DFT results

Within DD-RSH-CAM, Na2AgI3 (C2/m) is found to have a calculated Eg of 4.24 eV. Neutral antisite Ag on the Si sublattice in La2Ag2SiSn (P3m1) (24-atom cell) was studied in LDA (remark: doubtful: the cells may differ in a second way, such as a distortion that only some of them made, so their differences needn't come from the stated change), where its DOS within ~0.4 eV of EF equals 0.524 states/eV per atom. Within PET-MAD-S 1.6 (machine-learned potential), TiPdSi (P-62m) is found to have a bulk elastic modulus of 170 GPa. A neutral O interstitial in ZrSnS4 (C2/m) (36-atom cell) was studied in r²SCAN+D3(BJ), where its largest displacement magnitude among host-lattice atoms equals 0.575 Å.